DFT results

Crystal & Symmetry & Functional & Remark & Energy of mixing from Co2Pt2Ni3 and Co2Pt2Rh3 in the R3m structure [meV/atom] \\
\hline
Co2Pt2NiRh2 & Pm & r²SCAN & doubtful: it includes the strain energy of another functional's geometry & 9.646 \\